Task: estimate the RPBE ΔSCF on r²SCAN+rVV10 geometries result for a surface Mo atom (bonded to 10 Mo, and to Mo of the adsorbate; level with the adsorbate-free surface's top heavy atom) beside reacted MoF6 (split into F4Mo (on Mo) and 2 × F (on Mo)) on bare Mo(110) (coverage 0.89 per nm²) (remark: its lab check passed, but had no case like this; other products may be lower).
Answer: Mo 3d5/2 core-electron binding energy (CEBE) from EF on a scale anchored to one measured line 227.58 eV and Mo 3d5/2 binding energy shift relative to the substrate peak -0.32 eV